* α-cristobalite SiO2(101) with 4.9 single silanols per nm², reaction O-H* + SiCl4 + pyridine → O-SiCl3* + pyridine·HCl (first ligand exchange), 1.63 nm² cell: r²SCAN+rVV10 μ_after − μ_before for the surface in this step (per cell, outward component, without any gaseous product) 0.06 e Å